First-principles data

Q: What does ωB97M-V//ωB97X-D3(BJ) give for the gas-phase dissociation AlMe2(NC4H8)⁺ → AlMe(NC4H8) + CH3⁺ (ligand: pyrrolidino) (remark: not checked against measurements)?
A: The dissociation energy at 0 K is 6.02 eV.

Q: What does ωB97M-V//ωB97X-D3(BJ) give for the gas-phase dissociation TeCl(NEt2)⁻ → TeCl + NEt2⁻ (remark: not checked against measurements)?
A: The dissociation energy at 0 K is 2.73 eV.